First-principles data

the I4_1/amd Mo2N(100)/P4mm BaTiO3(210) interface was studied in r²SCAN+rVV10 (remark: this method failed a lab check: work of separation), where its work of separation equals 1.86 J/m².

Bi3Re2O9 [#12] was studied in DFT-r2SCAN, where its density equals 10.06 g/cm³, its energy above competing phases equals 172 meV/atom, its cohesive energy equals 4.74 eV/atom and its states at Fermi level equals 0.32 per eV per atom.

BeZn2P2 [#141] was studied in DFT-r2SCAN, where its volume equals 16.5 Å³/atom.

Rh(001)/delafossite-type CuAlO2(01−12) was studied in r²SCAN+rVV10 (remark: this method failed a lab check: a work of adhesion's change between two substrates), where its work of separation equals 1.66 J/m², its work of adhesion (at most twice the metal's surface energy) equals 1.66 J/m² and its contact angle equals 117 degrees.

WTeS on Mo0.25W0.75Se2 was studied in r²SCAN+rVV10 with HSE06 band edges (remark: this method failed a lab check: barrier for holes), where its hole barrier from the lower sheet into the upper equals 0.672 eV.

Within r²SCAN+rVV10 with HSE06 band edges, the Fm-3m KBr(100)/F-43m CdTe(100) interface is found to have a valence offset (film less substrate) of -2.38 eV and a conduction offset (film less substrate) of 1.84 eV.

the Fm-3m InTe(100)/P6_3mc AlN(0001)A interface, lattice match 2 was studied in r²SCAN+rVV10 (remark: this method failed a lab check: work of separation), where its work of separation equals 2.10 J/m².

monolayer PbFI stacked on monolayer BiTeCl was studied in HSE06 with r²SCAN's spin-orbit shift, where its calculated lower sheet's gap equals 1.54 eV and its calculated upper sheet's gap equals 2.77 eV.

Within HSE06+SOC, GaAs0.125Sb0.875/AlAs0.25Sb0.75 on In0.25Al0.75Sb(001) is found to have an electron barrier from the first layer into the second of 0.524 eV, a hole barrier from the first layer into the second of 0.510 eV, a calculated first layer's gap of 0.0926 eV and a calculated second layer's gap of 1.13 eV.

Within HSE06 with r²SCAN's spin-orbit shift, monolayer WSeS stacked on monolayer ZrSe2 is found to have a calculated lower sheet's gap of 1.08 eV and a calculated upper sheet's gap of 1.90 eV.

Within r²SCAN+rVV10, the Fm-3m ZrN(100)/R-3c GaF3(11-20) interface is found to have a shortest distance across of 2.15 Å and an interface dipole of -3.77 eV.

Zr9O10 [#8] was studied in DFT-r2SCAN, where its calculated band gap equals 0.13 eV.

the P-3m1 HfS2(0001)/P-3m1 HfSe2(0001) interface was studied in r²SCAN+rVV10, where its work of separation equals 0.304 J/m², its shortest distance across equals 3.74 Å and its interface dipole equals -0.0107 eV.

Within r²SCAN+rVV10, Pm-3m HoTl(110) on I41/amd TiO2(101) (remark: this method failed a lab check: work of separation) is found to have a work of separation of 2.14 J/m².

the Pm-3m TlCl(100)/P4/nmm WO3(001) interface was studied in r²SCAN+rVV10, where its work of separation equals 0.299 J/m², its shortest distance across equals 3.33 Å and its interface dipole equals -1.42 eV.

Within r²SCAN+rVV10, the Fm-3m TiN(100)/P4_2/mnm IrO2(110) interface is found to have a work of separation of 2.54 J/m², a shortest distance across of 1.89 Å and a contact potential of -3.23 eV.

Within r²SCAN+rVV10, the Fm-3m NaCl(100)/P6_3/mmc CuScO2(11-20) interface is found to have a work of separation of 0.717 J/m², a shortest distance across of 2.48 Å and an interface dipole of 0.119 eV.

In0.9375Ga0.0625As/In0.25Al0.75As0.75Sb0.25, (001) orientation, at the in-plane lattice constant of AlAs0.375Sb0.625 was studied in HSE06+SOC, where its electron barrier from the first layer into the second equals 1.03 eV, its hole barrier from the first layer into the second equals 0.0790 eV, its calculated first layer's gap equals 0.334 eV and its calculated second layer's gap equals 1.45 eV.

diboron tetrafluoride [#14] was studied in DFT-HSE06, where its calculated least direct gap equals 6.78 eV.

the F-43m ZnTe(110)/Ia-3d Y3Al5O12(110) interface was studied in r²SCAN+rVV10, where its shortest distance across equals 1.93 Å.

BeGa2SiAs4 [#121] was studied in DFT-r2SCAN, where its volume equals 20.8 Å³/atom.

the Fm-3m TaN(100)/Fm-3m HfO2(111) interface was studied in r²SCAN+rVV10, where its shortest distance across equals 2.03 Å and its interface dipole equals -0.704 eV.

the Fm-3m TiN(100)/Fm-3m NaF(100) contact was studied in r²SCAN+rVV10 with HSE06 band edges (remark: this method failed a lab check: a barrier's change between two metals on one substrate), where its electron barrier equals 2.19 eV and its hole barrier equals 6.64 eV.

fluorite hafnium oxide was studied in DFT-r2SCAN, where its work of adhesion to Ru(0001) by r2SCAN equals 0.85 J/m², its energy of the interface with Ru(0001) by r2SCAN equals 3.06 J/m² and its wetting ratio with Ru(0001) by r2SCAN equals 0.15.

the P-3m1 Nd2O2Se(01-11)/Fm-3m SrSe(100) interface was studied in r²SCAN+rVV10 with HSE06 band edges (remark: 4f levels left out), where its valence offset (film less substrate) equals -0.00711 eV and its conduction offset (film less substrate) equals 0.0357 eV.

the P4/nmm SnO(001)/Fd-3m La2Sn2O7(100) interface was studied in r²SCAN+rVV10, where its shortest distance across equals 2.07 Å.

Within DFT-r2SCAN, the (112) face of Ru4Be3Si [#123] is found to have a work function of 4.88 eV.

Within r²SCAN+rVV10 with HSE06 band edges, the Fm-3m LiCl(100)/C222_1 Y3TaO7(100) interface, lattice match 2 is found to have a valence offset (film less substrate) of -1.09 eV and a conduction offset (film less substrate) of 1.74 eV.

the Fm-3m BaTe(100)/Pa-3 MgTe2(100) interface was studied in r²SCAN+rVV10, where its work of separation equals 0.461 J/m², its shortest distance across equals 3.40 Å and its interface dipole equals -1.08 eV.

K0.5Na0.5SbO3/PbTiO3, (001) orientation, at the in-plane lattice constant of KTaO3 was studied in a dielectric-dependent hybrid+SOC (remark: this method failed a lab check: barrier for electrons), where its electron barrier from the first layer into the second equals 2.04 eV.

Within r²SCAN+rVV10, the Fm-3m Co(100)/I4/mmm SnF4(001) interface is found to have a shortest distance across of 2.11 Å and an interface dipole of -2.67 eV.

the Pbam Y4C5(010)/Fm-3m Na2O(110) interface was studied in r²SCAN+rVV10 (remark: this method failed a lab check: work of separation), where its work of separation equals 1.55 J/m².